| formula | space group | system | theory | remark | surface energy [J/m²] |
|---|---|---|---|---|---|
| orthorhombic Pd<sub>5</sub>Ag(010) | Cmmm, orthorhombic | 17.6 Å film | vdW-DF3-opt2 | doubtful: it includes the strain energy of another functional's geometry | 1.9 |
| IrCoCuAl | F-43m | (110) surface, 4.1 Å film | HSE06 | doubtful: it includes the strain energy of another functional's geometry | 1.7 |
| tetragonal V<sub>3</sub>P(110) | I-4, tetragonal | 13.1 Å film | r2SCAN | - | 2.2 |
| tetragonal Ti<sub>4</sub>NbCN<sub>4</sub>(110) | I4/mmm, tetragonal | 8.5 Å film | HISS | doubtful: it includes the strain energy of another functional's geometry | 1.5 |
| cubic ScTiIrNi(110) | F-43m, cubic | 4.4 Å film | HISS+SOC | doubtful: it includes the strain energy of another functional's geometry | 1.6 |
| orthorhombic BaCd<sub>2</sub>(110) | Imma, orthorhombic | 11.0 Å film | r2SCAN+rVV10+SOC | - | 0.8 |
| orthorhombic La<sub>3</sub>AuAg<sub>3</sub>(010) | Imm2, orthorhombic | 9.4 Å film | HSE06 | doubtful: it includes the strain energy of another functional's geometry | 0.9 |
| trigonal Pt<sub>7</sub>Ag<sub>2</sub>(0001) | P-31m, trigonal | 6.9 Å film | r2SCAN+SOC | doubtful: it includes the strain energy of another functional's geometry | 1.4 |
| Pd2Ag7 | P-31m | (0001) surface, 13.9 Å film | r2SCAN+SOC | doubtful: it includes the strain energy of another functional's geometry | 0.9 |
| TaNbW4 | P-3m1 | (10-10) surface, 11.7 Å film | HSE06 | doubtful: it includes the strain energy of another functional's geometry | 3.7 |
| tetragonal Sc<sub>3</sub>SnO(100) | P4/mbm, tetragonal | 6.2 Å film | r2SCAN+rVV10 | - | 1.5 |
| SrPtIn4 | Cmcm | (110) surface, 8.8 Å film | WC | doubtful: it includes the strain energy of another functional's geometry | 1.0 |
| RbK2SnSb3 | Cm | (010) surface, 4.3 Å film | HSE06 | doubtful: it includes the strain energy of another functional's geometry | 0.3 |
| Sr2Ag2Ga | C2/c | (100) surface, 10.0 Å film | optB88-vdW | doubtful: it includes the strain energy of another functional's geometry | 0.8 |
| monoclinic FrRbCu<sub>2</sub>Te<sub>2</sub>(010) | Cm, monoclinic | 6.5 Å film | PBEsol | - | 0.3 |
| tetragonal Sc<sub>4</sub>TiSb<sub>5</sub>(100) | I4/mmm, tetragonal | 8.1 Å film | WC | doubtful: it includes the strain energy of another functional's geometry | 1.2 |